Simulation summary

| Formula | Space group | System | Method | Cell volume per atom [Å³/atom] |
|---|---|---|---|---|
| Al4As4InP | R3m, No. 160 | - | PET-MAD-S 1.6+D3(BJ) (machine-learned potential) | 23.1 |
| AuBaSi | Pmma, No. 51 | - | r²SCAN | 27.2 |
| Cd2MgSe5Sn2 | R3m, No. 160 | - | vdW-DF | 26.5 |
| Mn2AlGe | I4mm | - | OFR2 | 13.2 |
| STeTi | P-3m1, No. 164 | - | r²SCAN+rVV10+SOC | 22.9 |
| MgTiAuZn | F-43m | - | LDA | 15.6 |
| B3Ga2P5 | Imm2, No. 44 | - | r²SCAN | 14.7 |
| Ir5Ni | P4/mmm | -2% biaxial strain in the (110) plane | PBEsol | 13.2 |